According to WC, ZrPtSn (F-43m, cubic) (-3% uniaxial strain along [001]) has an energy relative to the unstrained cell of 10.11 meV/atom and a uniaxial stress, positive in tension of -5.020 GPa. At the DFT-PBEsol level, FeAuF6 (R-3, rhombohedral) shows a shear modulus (Hill average) of 14.69 GPa, a Young's modulus (Hill average) of 33.63 GPa, an elastic constant C11 of 32.60 GPa, an elastic constant C12 of -5.51 GPa, an elastic constant C13 of 15.49 GPa and an elastic constant C33 of 47.09 GPa. At the vdW-DF-C09 level, anti-CdI2-type Ta2C (+1.6% biaxial strain in the (11-20) plane) shows a density of states within about 0.2 eV of the Fermi level of 0.239 states/eV per atom, an energy relative to the unstrained cell of 11.80 meV/atom and a mean in-plane stress, positive in tension of 8.430 GPa. According to DFT (LDA), ordered Si0.5Ge0.25Sn0.25 (Fmm2, orthorhombic) (at 2 GPa) has a volume of 24 Å³ per atom. According to PET-OMat-S (machine-learned potential), Rh5Cu (P4/mmm, tetragonal) (at 12 GPa) (remark: without LO-TO splitting) has a top optical phonon of 271 cm⁻¹. According to DFT (LDA), LaPdMnGe2 (I-4m2) (at 10 GPa) has a net moment of 0.0 μB per atom. According to QSGW, Li4HfPtO6 (C2, monoclinic) has a computed band gap of 5.3 eV. At the PET-OMat-S (machine-learned potential) level, HfSH2 (I4mm, tetragonal) shows a volume of 12 Å³ per atom.